{"formula": "GaP (space group F-43m) doped with 7.7×10²⁰ cm⁻³ Si occupying 3.12% of the Ga sublattice", "case": "periodic array of neutral dopants, at the undoped r2SCAN lattice, no spin-orbit coupling", "xc": "TASK on r2SCAN geometries", "remark": "not checked against measurements", "valence-band shift ΔE_v relative to the undoped crystal, aligned at the host cores [eV]": -0.053, "valence-band-edge spectral weight after doping [%]": 98, "Si-projected weight of the valence-band edge [%]": 0.3, "ΔE_C on doping (host-core aligned) [eV]": -0.135, "fraction of spectral weight preserved at the conduction band edge [%]": 88, "Si contribution to the conduction band minimum [%]": 4.9}
{"formula": "crystalline Si3Ge (P-4m2) with 1.9×10²⁰ cm⁻³ of Bi impurities at 1.56% Ge-site occupancy", "case": "ordered alloy, periodic array of neutral dopants, at the undoped r2SCAN lattice, no spin-orbit coupling", "xc": "LAK on r2SCAN geometries", "remark": "not checked against measurements", "valence-band shift ΔE_v relative to the undoped crystal, aligned at the host cores [eV]": -0.006, "valence-band-edge spectral weight after doping [%]": 100, "Bi-projected weight of the valence-band edge [%]": 0.5, "ΔE_C on doping (host-core aligned) [eV]": -0.079, "fraction of spectral weight preserved at the conduction band edge [%]": 92, "Bi contribution to the conduction band minimum [%]": 4.8}
{"formula": "wurtzite CdS (P63mc) with Cl on 6.25% of the S sites (1.2×10²¹ cm⁻³)", "case": "periodic array of neutral dopants, at the undoped r2SCAN+rVV10 lattice, no spin-orbit coupling", "xc": "LAK on r2SCAN geometries", "remark": "not checked against measurements", "valence-band shift ΔE_v relative to the undoped crystal, aligned at the host cores [eV]": -0.047, "valence-band-edge spectral weight after doping [%]": 86, "Cl-projected weight of the valence-band edge [%]": 0.3, "ΔE_C on doping (host-core aligned) [eV]": -0.149, "fraction of spectral weight preserved at the conduction band edge [%]": 97, "Cl contribution to the conduction band minimum [%]": 2.5}
{"formula": "ZnTe (F-43m) with Li on 3.12% of the Zn sites (5.6×10²⁰ cm⁻³)", "case": "periodic array of neutral dopants, at the undoped r2SCAN+rVV10 lattice, no spin-orbit coupling", "xc": "TASK on r2SCAN geometries", "remark": "not checked against measurements", "valence-band shift ΔE_v relative to the undoped crystal, aligned at the host cores [eV]": 0.038, "valence-band-edge spectral weight after doping [%]": 99, "Li-projected weight of the valence-band edge [%]": 0.2, "ΔE_C on doping (host-core aligned) [eV]": 0.053, "fraction of spectral weight preserved at the conduction band edge [%]": 92, "Li contribution to the conduction band minimum [%]": 0.0}